Simulation summary

When Cl2SSr2 (space group P-3m1, #164) (temperature: 300) is calculated with Boltzmann equation in the hybrid HSE06+D3, the mean lattice thermal conductivity at 300 K by the Boltzmann equation in HSE06 is 2.01 W/(m K), the lattice thermal conductivity in its worst direction at 300 K by the Boltzmann equation in HSE06 is 1.85 W/(m K), the ratio of the best direction's lattice thermal conductivity to the worst's at 300 K by the Boltzmann equation in HSE06 is 1.13, the mean width of the phonons, as a share of their frequency, at 300 K by the Boltzmann equation in HSE06 is 4.21 % and the share of the lattice thermal conductivity that is tunnelling between modes at 300 K by the Boltzmann equation in HSE06 is 8.37 %.

We ran DFT (r2SCAN) on Hf4NiRh intermetallic (space group F-43m, #216) and found that its magnetic moment is 0.00 μB per atom.

We ran hybrid DFT (HSE06) on Ag2O3Te (space group P21/c, #14) and found that its calculated least direct gap is 3.42 eV, its density is 6.72 g/cm³ and its energy above competing phases is 41 meV/atom.

We ran r2SCAN+DMFT at 600 K with a fixed double counting, paramagnetic, with an assumed rate for phonons on Fe6Zn2C (space group P4/mmm) and found that its resistivity at 600 K by DMFT is 117 μΩ cm and its Seebeck coefficient at 600 K by DMFT is 0.0 μV/K.